Computed values

RuPtNi2Al2, (110) film, about 8 Å thick, with Ag for the outermost Al by optPBE-vdW → magnetic moment 0.06 μB/atom
ordered In0.75Ga0.25Se0.75S0.25 (space group No. 6), free-standing 2D crystal, 1 layer by r²SCAN+D4 → hole mass (harmonic mean over directions) 3.687 m_e
TaMn, (110)-oriented film, about 13 Å thick by DFT-PBEsol → calculated band gap 0.00 eV
Pd5AuCu4 (space group No. 38) by r²SCAN+D3(BJ) → density of states within about 0.4 eV of the Fermi level 0.763 states/eV per atom
Ga4Al3N3P4 (space group No. 8), point defect V_Al⁰ (next to 1 N), 42-atom cell, from the pure elements by DFT-PBEsol → formation energy 3.20 eV
BaSr2Te3 (space group No. 15) by DFT-PBEsol (remark: doubtful) → electron effective mass 0.35 m_e
BaCo2Ge2 (space group I4/mmm), (100) surface, 4.0 Å film by DFT-r2SCAN (remark: doubtful: it includes the strain energy of another functional's geometry) → surface energy 1.18 J/m2
Ga5AlAs2Sb4 (space group No. 6), point defect Si_Sb (site 2 of 4), 25% Si by SG4 → calculated gap between filled and empty levels 0.000 eV
MgPdAuZn5 (space group No. 12) by r²SCAN+SOC → density of states within about 0.4 eV of the Fermi level 0.292 states/eV per atom
Nb2RhAu2 (space group No. 71), point defect Nb_Au⁰, 35-atom cell by r²SCAN+D3(BJ) → density of states within about 0.4 eV of the Fermi level 0.672 states/eV per atom
TaPd2Cu (space group No. 139) by BLYP (remark: doubtful: it includes the strain energy of another functional's geometry) → formation energy -0.22 eV/atom
Cs2RbAg3As2 (space group No. 166) by OFR2 → volume 31.5 Å³/atom